Calculations on the etch step *Zr + *OH + HF(g) → *Zr-F + H2O(g) (HF turning OH into H2O) on hydroxylated monoclinic ZrO2(-111), with 4.5 bridging OH per nm² (1.33 nm² cell) with rev-vdW-DF2//r²SCAN+rVV10 (remark: not checked against measurements) yield an initial-state adsorption energy E_ads (negative values indicate binding) of -0.85 eV, a ΔE_rxn (separated reactants → separated products) of -0.51 eV, a ΔE from separated reactants to adsorbed products, prior to desorption of -1.61 eV and an E_des(product) of 1.11 eV. Calculations on the reaction Zn(CH3)2(g) → ZnCH3* + CH3* (dissociative adsorption) at the two atoms of one dimer (bare As and bare As) on adsorbate-free GaAs(001)-β2(2×4) (dimer of the uppermost layer, lateral cell area of 2.55 nm²) with ωB97M-V//r²SCAN+rVV10 (remark: not checked against measurements) yield a binding energy before reaction (negative if bound) of -0.48 eV and an E_rxn (product vs. separated reactants) of -0.79 eV. Calculations on the reaction B2H6(g) → BH3* + BH3(g) (dissociative adsorption; one BH3 stays on the Si atom) at the two atoms of one dimer (bare Si and bare Ge) on otherwise hydrogen-terminated Si(001) 2x1 surface (A = 2.36 nm² per surface cell) with RPBE//r²SCAN+rVV10 (remark: not checked against measurements) yield a binding energy before reaction (negative if bound) of 0.15 eV, a ΔE_rxn from the separated reactants to the separated products of 1.09 eV and a reaction energy ΔE, separated reactants → separated products, at the most favorable site found of 0.52 eV. Calculations on the etch step (*Si)GeHCl2 + HF(g) → *SiH + GeHCl2F(g) (HF breaking the last Ge-Si back bond) on (111)-oriented silicon in which every top surface atom carries one H atom (simulation cell of 1.15 nm²) with rev-vdW-DF2//r²SCAN+rVV10 (remark: not checked against measurements) yield a binding energy of the reactant to the surface (negative if bound) of -0.26 eV, a ΔE (separated reactants → separated products) of 0.15 eV, a reaction energy before product desorption (relative to isolated reactants) of -0.10 eV and an E_des of the gaseous product of 0.24 eV. With ωB97M-V//r²SCAN+rVV10, we obtain for the etch step (*O)SiF3 + HCl(g) → *OH + SiClF3(g) (HCl breaking the last Si-O back bond; once the site has reacted with 1 HF) on amorphous SiO₂ surface with an OH density of 4.1 nm⁻² (site with one Si atom initially bonded to three F (1.56, 1.57, 1.57 Å) and one O (1.59 Å), 1.45 nm² surface cell) (remark: not checked against measurements; one patch of a glass that a learned potential made; one site of one small amorphous model; the surface is metastable, as it has a lower form) an initial-state adsorption energy E_ads (negative values indicate binding) of -0.28 eV, a ΔE_rxn (separated reactants → separated products) of 0.48 eV, a ΔE_rxn (separated reactants → separated products, most favourable site found) of 0.42 eV, a ΔE from separated reactants to adsorbed products, prior to desorption of 0.08 eV and an E_des(product) of 0.40 eV. With r²SCAN+rVV10, we obtain for the ligand transfer F* + Si(CH3)3(NMe2) → NMe2* + SiF(CH3)3, which hands NMe2 to a top Zr atom (originally bonded to 6 F) on β-ZrF4(100) (1.54 nm² cell) (remark: not checked against measurements) an initial-state adsorption energy E_ads (negative values indicate binding) of -1.75 eV, a ΔE_rxn (separated reactants → separated products) of -0.39 eV, a ΔE from separated reactants to adsorbed products, prior to desorption of -1.21 eV and an E_des(product) of 0.82 eV. With RPBE//r²SCAN+rVV10, we obtain for the ligand transfer F* + SiCl4 → Cl* + SiFCl3, which hands Cl to the added Al atom (originally bonded to 5 F; already with 1 Cl in place of as many F) on α-AlF₃(011̄2) + 1 AlF₃ (surface area of 1.92 nm² per cell) (remark: not checked against measurements) an initial-state adsorption energy E_ads (negative values indicate binding) of 0.36 eV, a ΔE_rxn (separated reactants → separated products) of 0.12 eV, a ΔE from separated reactants to adsorbed products, prior to desorption of 0.25 eV and an E_des(product) of -0.13 eV. Calculations on the reaction N-H* + Ru(EtCp)2 → N-Ru(EtCp)* + EtCpH (first ligand exchange) on β-Si₃N₄ (0001) surface with NH₂ and NH densities of 6.0 and 6.0 nm⁻², respectively (A = 1.50 nm² per surface cell) with HSE06-D3(BJ)//r²SCAN+rVV10 (remark: not checked against measurements) yield a binding energy before reaction (negative if bound) of -0.81 eV, a ΔE_rxn from the separated reactants to the separated products of 2.00 eV, a reaction energy ΔE, separated reactants → separated products, at the most favorable site found of 1.92 eV, an energy of the adsorbed products relative to the separated reactants, before desorption of 1.66 eV and an energy required to desorb the gaseous product of 0.33 eV. With HSE06-D3(BJ)//r²SCAN+rVV10, we obtain for the reaction O-H* + Hf(OMe)4 → O-Hf(OMe)3* + MeOH (first ligand exchange) on hydroxylated monoclinic HfO2(-111), with 2.3 terminal OH and 2.3 bridging OH per nm² (1.31 nm² cell) (remark: not checked against measurements) a binding energy before reaction (negative if bound) of -4.15 eV, a ΔE_rxn from the separated reactants to the separated products of -2.62 eV, a reaction energy ΔE, separated reactants → separated products, at the most favorable site found of -3.11 eV, an energy of the adsorbed products relative to the separated reactants, before desorption of -3.52 eV and an energy required to desorb the gaseous product of 0.90 eV. With HSE06-D3(BJ)//r²SCAN+rVV10, we obtain for the ligand transfer F* + Al(CH3)3 → CH3* + AlF(CH3)2, which hands CH3 to a top Y atom (originally bonded to 8 F) on YF3(010) (1.66 nm² cell) (remark: not checked against measurements) an initial-state adsorption energy E_ads (negative values indicate binding) of -1.23 eV, a ΔE_rxn (separated reactants → separated products) of 0.77 eV, a ΔE from separated reactants to adsorbed products, prior to desorption of -1.08 eV and an E_des(product) of 1.85 eV. Calculations on the reaction O-H* + WF6 → O-WF5* + HF (first ligand exchange) on hydroxyl-covered α-Al₂O₃(0001) surface bearing 15.3 bridging OH groups nm⁻² (A = 1.37 nm² per surface cell) with r²SCAN+rVV10 (remark: not checked against measurements) yield a binding energy before reaction (negative if bound) of -0.89 eV, a ΔE_rxn from the separated reactants to the separated products of -0.50 eV, a reaction energy ΔE, separated reactants → separated products, at the most favorable site found of -0.55 eV, an energy of the adsorbed products relative to the separated reactants, before desorption of -1.23 eV and an energy required to desorb the gaseous product of 0.73 eV. Calculations on the etch step COF2(g) → COF (on 1 Ga and 1 O) + F (on 2 Zn) (COF2 breaking its C-F bond) on bare amorphous InGaZnO4 (1.16 nm² cell) with RPBE//r²SCAN+rVV10 (remark: not checked against measurements; one patch of a glass that a learned potential made; the path starts from an adduct) yield a binding energy of the reactant to the surface (negative if bound) of 0.24 eV. With RPBE//r²SCAN+rVV10, we obtain for the etch step CF3I(g) → CF3 (on 1 O and 1 Ti) + I (on 1 Ti) (CF3I breaking its C-I bond) on adsorbate-free rutile-type TiO₂(110) (surface area of 1.15 nm² per cell) (remark: not checked against measurements; sensitive to the slab's thickness) an initial-state adsorption energy E_ads (negative values indicate binding) of 0.18 eV and a product energy with respect to the separated reactants of -0.57 eV. Calculations on the reaction Ga(CH3)3(g) → Ga(CH3)2* + CH3* (dissociative adsorption; Ga(CH3)2 goes to the N atom and CH3 to the Al atom) at two bonded surface atoms (bare Al and bare N) on clean AlN(11-20) (1.07 nm² cell) with r²SCAN+rVV10 (remark: not checked against measurements) yield a binding energy before reaction (negative if bound) of -2.36 eV and a reaction energy relative to the separated reactants, product at the best site found of -1.95 eV. Calculations on the reaction Al(CH3)3(g) + H* → Al(CH3)2* + CH4(g) (exchange with a surface group; the molecule's C atom bonds to the surface group's H atom, and the rest of the molecule stays on the surface) at a surface P atom on H-covered InP(001)-2×2 (one H on each dimer, 1.39 nm² cell) with rev-vdW-DF2//r²SCAN+rVV10 (remark: not checked against measurements) yield a binding energy before reaction (negative if bound) of -0.97 eV, a ΔE_rxn from the separated reactants to the separated products of -0.93 eV, an energy of the adsorbed products relative to the separated reactants, before desorption of -1.10 eV and an energy required to desorb the gaseous product of 0.17 eV. Calculations on the reaction O-H* + TiCl4 → O-TiCl3* + HCl (first ligand exchange) on hydroxylated wurtzite ZnO(10-10), with 3.0 terminal OH, 3.0 bridging OH and 3.0 H2O per nm² (A = 1.34 nm² per surface cell) with RPBE//r²SCAN+rVV10 (remark: not checked against measurements; other bonds change too) yield a binding energy before reaction (negative if bound) of 0.15 eV, a ΔE_rxn from the separated reactants to the separated products of 0.21 eV, an energy of the adsorbed products relative to the separated reactants, before desorption of 0.31 eV and an energy required to desorb the gaseous product of -0.09 eV. With HSE06-D3(BJ)//r²SCAN+rVV10, we obtain for the reaction Zn(CH3)2(g) + H* → ZnCH3* + CH4(g) (exchange with a surface group; the molecule's C atom bonds to the surface group's H atom, and the rest of the molecule stays on the surface) at a surface P atom on H:In₀.₅Ga₀.₅P(001)-2×2 (one hydrogen bonded to each dimer, in-plane cell area 1.28 nm²) (remark: not checked against measurements; one random arrangement of the alloy) a binding energy before reaction (negative if bound) of -0.71 eV, a ΔE_rxn from the separated reactants to the separated products of -1.29 eV, an energy of the adsorbed products relative to the separated reactants, before desorption of -1.43 eV and an energy required to desorb the gaseous product of 0.14 eV. Calculations on the reaction SiH4(g) → SiH3* + H* (dissociative adsorption) at the two atoms of one dimer (bare Si and bare Si) on clean Si0.75Ge0.25(001)-2×1, strained to the lattice of Si (−1.0%) (2.36 nm² cell) with HSE06-D3(BJ)//r²SCAN+rVV10 (remark: not checked against measurements; one random arrangement of the alloy) yield a binding energy before reaction (negative if bound) of -0.55 eV and an E_rxn (product vs. separated reactants) of -2.26 eV. With HSE06-D3(BJ)//r²SCAN+rVV10, we obtain for the reaction SiHCl3(g) → SiHCl2* + Cl* (dissociative adsorption) at the two atoms of one dimer (bare Ge and bare Ge) on otherwise hydrogen-terminated Ge(001) 2x1 surface (A = 2.56 nm² per surface cell) (remark: not checked against measurements) a binding energy before reaction (negative if bound) of -0.52 eV and an E_rxn (product vs. separated reactants) of -1.86 eV. Calculations on the reaction BH3(g) → BH2* + H* (dissociative adsorption) at the two atoms of one dimer (bare Si and bare Si) on clean Si(001)-2×1 with one Sn atom at the nearest top-layer site of the same type, not bonded to the site (A = 2.36 nm² per surface cell) with HSE06-D3(BJ)//r²SCAN+rVV10 (remark: not checked against measurements) yield a binding energy before reaction (negative if bound) of -2.13 eV and an E_rxn (product vs. separated reactants) of -2.03 eV. With rev-vdW-DF2//r²SCAN+rVV10, we obtain for the etch step *NH + HCl(g) → Cl (on 1 Zr) + *NH-H (HCl splitting its H-Cl bond; once the site has reacted with 1 HCl) on clean (100) surface of ZrN (surface area of 1.36 nm² per cell) (remark: not checked against measurements) an initial-state adsorption energy E_ads (negative values indicate binding) of -0.63 eV and a product energy with respect to the separated reactants of -1.89 eV. With r²SCAN+rVV10, we obtain for the reaction SiH2Cl2(g) → SiH2Cl* + Cl* (dissociative adsorption) at the two atoms of one dimer (bare Si and bare Si) on Si(001) 2×1 surface, H-terminated away from the reaction site, with one P atom immediately beneath the site (A = 2.36 nm² per surface cell) (remark: not checked against measurements) a binding energy before reaction (negative if bound) of -0.32 eV and an E_rxn (product vs. separated reactants) of -1.49 eV. Calculations on the reaction H2(g) + Cl* → H* + HCl(g) (exchange with a surface group; the two bonds swap partners) at a surface Si atom on otherwise hydrogen-covered 4H-SiC(0001) (H adsorbed on a neighbouring Si atom, 0.98 nm² slab cell) with ωB97M-V//r²SCAN+rVV10 with a CCSD(T) cluster correction (remark: not checked against measurements) yield a binding energy before reaction (negative if bound) of -0.04 eV, a ΔE_rxn from the separated reactants to the separated products of 0.98 eV, an energy of the adsorbed products relative to the separated reactants, before desorption of 0.86 eV and an energy required to desorb the gaseous product of 0.12 eV. Calculations on the reaction SiMe3(NMe2) → SiMe3* + NMe2* (dissociative adsorption) on clean (0001) surface of Ru (A = 1.01 nm² per surface cell) with rev-vdW-DF2//r²SCAN+rVV10 (remark: not checked against measurements) yield a binding energy before reaction (negative if bound) of -1.10 eV and an E_rxn (product vs. separated reactants) of -1.65 eV. With r²SCAN+rVV10, we obtain for the reaction NH3(g) → NH2* + H* (dissociative adsorption; NH2 goes to the Ga atom and H to the N atom) at two bonded surface atoms (bare Ga and bare N) on clean GaN (101̄0) facet (A = 1.32 nm² per surface cell) (remark: not checked against measurements) a binding energy before reaction (negative if bound) of -1.67 eV. With rev-vdW-DF2//r²SCAN+rVV10, we obtain for the reaction O-H* + AlMe2(OiPr) → O-AlMe(OiPr)* + CH4 (first ligand exchange) on hydroxylated h-La₂O₃(0001) with 10.0 OH/nm² (A = 1.20 nm² per surface cell) (remark: not checked against measurements) a binding energy before reaction (negative if bound) of -2.56 eV, a ΔE_rxn from the separated reactants to the separated products of -3.34 eV, a reaction energy ΔE, separated reactants → separated products, at the most favorable site found of -3.50 eV, an energy of the adsorbed products relative to the separated reactants, before desorption of -3.52 eV and an energy required to desorb the gaseous product of 0.19 eV.